Computed values

1. amorphous InGaZnO4 (cooled at 3 K/ps), O atom (bonded to 1 In, 1 Ga and 1 Zn; 1.66 Å from the defect) at interstitial H (charge -1; as a hydroxyl; nearest metals Ga at 2.5 Å, Zn at 2.5 Å, In at 2.6 Å, In at 2.6 Å and Zn at 3.3 Å): r2SCAN meta-GGA (remark: not checked against measurements; a learned potential made the glass; it may ionize in a larger cell; metals trap two of the electrons, and in HSE06 such forms are almost never as stable as charge +1; without the cell's charged background, about 0.2 eV higher per unit of positive charge; with the core hole its sign may differ) O 1s XPS binding energy shift (initial-state approximation) referenced to the mean of all O sites in the defect-free film -0.04 eV, initial-state O 1s core-level shift (CLS) from the same atom's binding energy in the pristine structure 0.06 eV